Simulation summary

bare anatase TiO2(101), F atom (in C4F6; bonded to C; F-C 1.30 Å) of reacted hexafluorobutadiene (rearranged), coverage 0.86 per nm² by PBEsol ΔSCF on r2SCAN+rVV10 geometries (remark: not checked against measurements; other products may be lower) -> shift in F 1s binding energy relative to F–C in gaseous C4F6 at 1.35 Å bond length 0.61 eV